Computed values

Cu(hfac)(cod) adsorbed on Al-terminated θ-CuAl2(001) precovered with 15.9 Al per nm² (1.83 nm² cell, cod: 1,5-cyclooctadiene, hfac: hexafluoroacetylacetonate) was studied in rev-vdW-DF2 (remark: the surface itself rearranges), where its r(Cu–O) within the adsorbate equals 2.09 angstrom and its largest C-F bond length inside the adsorbate equals 1.37 angstrom.